DFT results

formula	symmetry	system	functional	remark	result
ordered Hf0.5Zr0.5VW	Pmma, no. 51	-	r2SCAN	-	computed E_gap 0.00 eV
AgRu	P-6m2, no. 187	-	MACE-MPA-0 (machine-learned potential)	-	ΔH_f 0.54 eV per atom
Al6C3O2	R-3m, no. 166	-	PBE	-	density 2.950 g/cc; average nearest-neighbour interatomic distance 1.970 Å; a 3.315 Å; c lattice constant 40.81 Å; average distance from the O site to its 4 nearest neighbors 1.997 Å
Hf2S3Te	Ima2	-	PBE	-	ΔH_f -1.37 eV per atom
HfSiCSn	P3m1	-	PBEsol	doubtful: the cell's symmetry or starting geometry may have kept it from a lower structure	average DOS within approximately ±0.2 eV of the Fermi level 0.572 states/eV per atom
layered LiCoO2	R-3m	+1.5% uniaxial strain along [0001]	revPBE	-	energy difference ΔE with respect to the unstrained lattice 1.001 meV/atom; σ_uniaxial (tensile > 0) 2.872 GPa
ordered Mg0.5Zn0.5Cl2	Cmmm, no. 65	-	PBE	-	hole effective mass (harmonic mean over directions) 1.596 m₀
TaWS4	P-6m2, no. 187	+3% equibiaxial strain in (0001)	PBE+D3(BJ)	-	strain along the (0001) plane normal -0.645 %